* polar orthorhombic (Pca21) Hf$_{0.5}$Zr$_{0.5}$O$_2$ with Gd on 6.25% of the cation sites and compensating vacancies on 1.56% of the O sites, epitaxially strained to the (001) plane of the polar phase at -2% biaxial strain, in its own lowest-energy orientation, single Hf$_{15}$Zr$_{15}$Gd$_2$O$_{63}$ SQS: DFT (PBEsol) (remark: not checked against measurements) energy difference from the polar Pca2_1 film, E − E$_{film}$(Pca2_1) -23.1 meV per formula unit
* gaseous Ir(acac)3, name: tris(acetylacetonato)iridium: ωB97X-D3(BJ) zero-point vibrational energy 9.369 eV
* Cl-decorated Σ3(111)/[1-10] coherent twin GB in fcc-Ir, 1.3 at/nm² of solute: DFT (r2SCAN) (remark: this method missed its lab check) most negative segregation energy among the sites, from the most stable site in bulk Ir (negative = attractive) -0.19 eV
* calcium- and silicon-codoped wurtzite GaN, with 12.5% and 12.5% of cation sites occupied, respectively, zero external stress, random alloy modelled by one Ga$_{36}$Ca$_6$Si$_6$N$_{48}$ SQS: hybrid DFT (HSE06) (remark: not checked against measurements) a-axis lattice constant 3.227 Å, unit-cell edge c 5.207 Å
* gaseous WS⁺, quartet, cation of: tungsten monosulfide: ωB97X-D3(BJ) zero-point vibrational energy 0.039 eV, harm. freq. 624 cm^-1
* two-atom system of uncharged S and Xe in free space, lowest electronic state found, classical scattering, repulsive part of the potential, vs. center-of-mass energy: scalar-relativistic Hartree-Fock (remark: not checked against measurements) transport cross section at 100 eV 4.81 Å², transport cross section at 300 eV 2.83 Å², transport cross section at 1000 eV 1.39 Å², transport cross section at 3000 eV 0.658 Å²
* amorphous Al$_2$O$_3$ surface with an OH density of 7.2 nm⁻², reaction [C4H4N]* + MoCl5 → Cl* + [C4H4N]MoCl4 at a full inhibitor layer of pyrrole (bound by pyrrole + OH* → C4H4N* + H2O; 2.7 per nm²), less one molecule per cell,, in-plane cell area 1.11 nm², pressure of the gas 10 Pa: transition-state theory on optB88-vdW//r2SCAN+rVV10 (remark: not checked against measurements; from a constrained structure, not a true saddle; one patch of a glass that a learned potential made; the slab has a lower form; with estimated vibrations) E$_a$(from adsorbed state, 400 °C) in the Arrhenius rate law 0.84 eV, log10[k(400 °C)/s⁻¹] for the adsorbed precursor state reacting 6.9, log10 of the reaction probability per impingement at T = 400 °C 0.0
* isolated Bi atom on defective free-standing ML 1T-HfSe$_2$ (one V_Se, upper Se sublayer): rev-vdW-DF2 on r2SCAN+rVV10 geometries (remark: the same calculation in r2SCAN+rVV10 missed its lab check; may not be converged) adsorption energy at the most stable site, relative to the isolated atom (positive = bound) 2.96 eV, transition-state energy relative to the isolated atom, for passage through the sheet 0.87 eV, energy relative to an adatom on the pristine sheet at its deepest site -2.41 eV, energy change from an adatom on the pristine sheet to the transition state for crossing the sheet 1.41 eV